Simulation summary

Sn4Ir2La3 (C2/m); r2SCAN; electric field gradient Vzz at Ir 12.5 ×10²¹ V/m²; EFG asymmetry parameter η at the Ir site 0.64; Ir NQCC (absolute value) 247 MHz; highest nuclear quadrupole resonance frequency of iridium 132 MHz
PtIrRh2 (Pmmm); r2SCAN; electric field gradient Vzz at Ir -0.62 ×10²¹ V/m²; EFG asymmetry parameter η at the Ir site 0.90; Ir NQCC (absolute value) 12.1 MHz; highest nuclear quadrupole resonance frequency of iridium 6.84 MHz
Zn2AuCu2Ni2 (C2/m); r2SCAN; electric field gradient Vzz at Au -9.59 ×10²¹ V/m²; EFG asymmetry parameter η at the Au site 0.02; Au NQCC (absolute value) 127 MHz; highest nuclear quadrupole resonance frequency of gold 63.4 MHz
TiOsP (P-62m); r2SCAN; electric field gradient Vzz at Os 3.17 ×10²¹ V/m²; EFG asymmetry parameter η at the Os site 0.34